First-principles data

Q: What does HSE06 on r2SCAN geometries give for an O atom (bonded to 2 In, 1 Ga and 1 Zn; 3.64 Å from the defect) at interstitial H (charge -1; as a hydroxyl; nearest metals Zn at 2.4 Å, In at 2.6 Å, In at 2.6 Å, In at 2.9 Å and Zn at 3.2 Å) in InGaZnO₄ (amorphous, low density, 4.75 g/cm³) (remark: such values missed their lab check; a learned potential made the glass; it may ionize in a larger cell; metals trap two of the electrons, and in HSE06 such forms are almost never as stable as charge +1)?
A: The quadrupole coupling C_Q of ¹⁷O is 3.26 MHz.